Simulation summary

Crystal; Symmetry; Case; Theory; Remark; Metastable (0/+) charge transition level above the VBM [eV]
monoclinic hafnium oxide; -; Nb_{Hf}–O_{i} pair; DFT-r2SCAN; Nb_Hf–O_i(+1) is lower with its parts further apart; 1.50
rhombohedral lanthanum aluminate; R-3c; N_{O}–Sr_{La} pair; PBE0; the host may rearrange around N_O–Sr_La(+1); 1.96